Simulation summary

| Formula | System | Method | Remark | Reaction energy from the separated reactants to the adsorbed products [eV] |
|---|---|---|---|---|
| clean TiN(100) surface | reaction Cu(dmap)2 → C10H23CuN2O2* + H* (by C-H scission, with the H going to the surface's N; Cu(dmap)2 = bis(1-dimethylamino-2-propoxo)copper), simulation cell cross-section 1.78 nm² | optB88-vdW//r2SCAN+rVV10 | not checked against measurements | -2.98 |
| clean Pt(111) surface | reaction Ru(tmm)(CO)3 → C7H5O3Ru* + H* (by C-H scission; Ru(tmm)(CO)3 = tricarbonyl(trimethylenemethane)ruthenium) at a full inhibitor layer of butylphosphonic acid (bound by BuPO3H2 → PC4H10O3* + ½ H2; 4.8 per nm²), less one molecule per cell,, simulation cell cross-section 1.67 nm² | r2SCAN+rVV10 | not checked against measurements; the reference layer relaxed to a lower form | -1.60 |
| bare (001) face of TiSi2 in the C54 structure (Strukturbericht notation) | reaction Hf(MeCp)2Me2 → C14H19Hf* + H* (by C-H scission; Hf(MeCp)2Me2 = dimethylbis(methylcyclopentadienyl)hafnium), simulation cell cross-section 1.57 nm² | r2SCAN+rVV10 | not checked against measurements; other bonds change too; the slab has a lower form | -0.92 |
| amorphous HfO2 surface with an OH density of 6.7 nm⁻² | reaction CoCp(CO)2 → Co(CO)2* + C5H5* (CoCp(CO)2 = dicarbonyl(cyclopentadienyl)cobalt), simulation cell cross-section 1.19 nm² | rev-vdW-DF2//r2SCAN+rVV10 | not checked against measurements; one patch of a glass that a learned potential made | 0.76 |